Simulation summary

NiAs-type PtSn (space group P63/mmc), -3% uniaxial strain along [11-20] by DFT-r2SCAN => lowest zone-centre optic mode frequency (negative when imaginary) 73.74 cm-1
PtFe4O5 (space group P2/m) by DFT-r2SCAN => largest atomic spin magnetic moment 3.680 μB